DFT results

| compound | space group | system | theory | remark | result | measured |
|---|---|---|---|---|---|---|
| ordered ZnTe0.125Se0.875 | F-43m | - | phonons at Γ and the response to a field (r²SCAN) | - | static permittivity, as AMSET was given it 9.7; polar phonon's effective energy 30 meV | - |
| Al2BiNdO6 | R3 | - | r²SCAN+rVV10 | 4f moments left out | magnetic moment 0.0 μB/atom | - |
| Mg2GaPN4 | Pmn21 | - | DFT-r2SCAN | - | largest coupling of a longitudinal thickness vibration 5.5 %; largest longitudinal piezoelectric strain coefficient 5.5 pC/N; largest longitudinal piezoelectric stress coefficient 1.23 C/m²; largest transverse coefficient e31,f of a clamped film 1.15 C/m²; largest longitudinal piezoelectric voltage coefficient 60.0 mV m/N; largest harvesting figure e31,f²/ε 15.4 GPa | - |
| calcite-type GaBO3 | R-3c | - | r²SCANh | - | static dielectric constant 10 | - |
| CuZrSiAs | P4/nmm | - | DFT-r2SCAN | - | formation energy -0.7 eV/atom | - |
| CdAg2GeSe3S | Cm | - | r²SCAN+rVV10 | - | density 5.55 g/cm³; energy above competing phases 22 meV/atom; cohesive energy 3.22 eV/atom | - |
| Cu3AsS4 | P-43m | - | DFT-r2SCAN | - | shear modulus 31 GPa; Young's modulus 83 GPa | Cu3AsS4 (phase not stated): shear modulus = 47.5 GPa (298 K, ultrasound), Young's modulus = 132 GPa (298 K) |
| cinnabar (HgS) | P3221 | - | a photodiode's simulation (drift-diffusion, with HSE06's gap and AMSET on r²SCAN's bands) | - | photodiode bandwidth 1.27 GHz; bandwidth-efficiency product 1.27 GHz; saturation current density 105.3 A/cm²; quantum efficiency at 355 nm 100 % | - |
| ZnNd3O | Cmcm | - | DFT-r2SCAN | 4f levels left out | calculated band gap 0.0 eV | - |
| ZnMnTeO6 | P42nm | - | r²SCAN+U | - | largest atomic moment 2.68 μB; magnetisation 0.37 T; lead of parallel spins over the best other order 8 meV per magnetic atom | - |
| Rh2O3 | R-3c | - | DFT-PBEsol | - | static dielectric constant 21 | - |
| AuYGe | P63mc | - | DFT-r2SCAN | - | density 9.48 g/cm³; energy above competing phases -98 meV/atom; cohesive energy 4.73 eV/atom; states at Fermi level 0.13 per eV per atom | - |
| FeAsO4 | Imma | - | r²SCAN+U | - | bulk modulus 95 GPa | - |
| W2B | I4/m | - | DFT-PBEsol | - | density 17.26 g/cm³; energy above competing phases -14 meV/atom; states at Fermi level 0.59 per eV per atom | W2B (γ, tetragonal, I4/mcm): density = 17.14 g/cm³ |
| AlMoFe2 | Fm-3m | wavelength: 633, thickness: 10 | r²SCAN, for the best-conducting or the mean polarisation | above a zero of ε1 at 1.24 eV that is too damped to count | energy of the lowest plasmon for the best-conducting or the mean polarisation 20.89 eV | - |
| CdLiRbTe2 | I-4m2 | - | DFT-r2SCAN | - | electronic permittivity by r2SCAN 5.36 | - |